Simulation summary

According to r²SCAN, Al interstitial at the C-core 90° Shockley partial dislocation in cubic silicon carbide (space group F4̄3m) (Burgers vector 1/6⟨112⟩, line along ⟨110⟩, glide plane (111), core structure: glide set, with the double-period reconstruction, one defect per 12.3 Å of line) has a distance from Al to its nearest atom (at the core, charge +1) of 1.84 Å, a Löwdin charge of Al (at the core, charge +1) of 0.91 e, a distance of its best site from the core's centre (charge +1) of 1.7 Å and an excess Voronoi volume of its best site in the clean core (charge +1) of 1.3 %.